Within harmonic transition-state theory on optB88-vdW//rev-vdW-DF2, the reaction HCOOH* → CHOH* + O* on Mo(110) precovered with 5.3 I per nm² (1.12 nm² cell) (remark: the same calculation in rev-vdW-DF2 missed its lab check on clean surfaces' barriers; any barrier to entering the layer is left out) is found to have a log10 of the reaction probability per collision from the gas (300 °C, if the layer doesn't block it) of 0.0.
the reaction SiCl4* → SiCl3* + Cl* on Si-terminated tetragonal WSi2(112) precovered with 2.4 O per nm² (1.24 nm² cell) was studied in harmonic transition-state theory on r2SCAN+rVV10//rev-vdW-DF2 (remark: the same calculation in rev-vdW-DF2 missed its lab check on clean surfaces' barriers; the layer has a lower arrangement that the search missed; counts from the reactant's rearranged layer; the top may be too high, as its layer is in a higher form than the reactant's), where its log10 of the reaction probability per collision from the gas (300 °C, if the layer doesn't block it) equals -8.3.